formula, case, functional, remark, result
otherwise H-terminated Si(110), "band of the bend of H bonded to two Si (one mode per cell) at the reacting site after the step SiH3* → SiH* + H2(g) (at two bonded surface atoms (Ge-SiH3 and Ge-H)), slab model with a cell area of 1.3 nm²", rev-vdW-DF2, the product may have lower forms, ω_harm 648 cm-1
(101) surface of α-cristobalite SiO2 with 4.9 Q³ silanols/nm², "band of the rock of CH3 bonded to C (mixed with the bend of CH bonded to two C and Hf; the higher in wavenumber of 2 such; 3 modes per cell) at the reacting site after the step O-H* + Hf(MeCp)2Me(OMe) → O-Hf(MeCp)2(OMe)* + CH4, slab model with a cell area of 1.6 nm²", r2SCAN+rVV10, such values missed their lab check in r2SCAN+rVV10; the product may have lower forms, harmonic freq. (intensity-weighted avg.) 1048 cm-1; harmonic wavenumber with deuterium substituted for hydrogen 854 cm-1